Compound & Case & Method & Shortest distance from the molecule's H to the sheet's C [Å] & Shortest distance from the molecule's S to the sheet's C [Å] & Longest S-H bond length in the molecule [Å] & Largest displacement of an atom of the sheet [Å] & Net spin moment [μB] \\
\hline
one H2S molecule on free-standing graphene with a ten-atom hole (two fused rings) whose 8 rim atoms each carry one H & in its physisorption well & r2SCAN+rVV10 & 2.85 & 3.69 & 1.343 & 0.39 & 0.00 \\